Crystal & Case & Theory & Remark & Core-level Ti 2p binding-energy shift (relative to Ti on Si's site at charge 0) [eV] & Initial-state part of the Ti 2p shift (relative to Ti on Si's site at charge 0) [eV] & Final-state (screening) part of the Ti 2p shift (relative to Ti on Si's site at charge 0) [eV] \\
\hline
4H-SiC & titanium-on-silicon substitution next to a phosphorus-on-carbon substitution (TiSi–PC), 4H polytype, charge +1, on the C site with 4 Si at 1.89 Å and the Si site with 4 C at 1.88 to 1.89 Å, atom: Ti with 4 C at 1.98 to 2.31 Å, 1 P at 2.39 Å and 3 Si at 2.64 Å, part of the defect & r2SCAN ΔSCF & such values missed their lab check, which had only other elements & 0.04 & 0.10 & -0.06 \\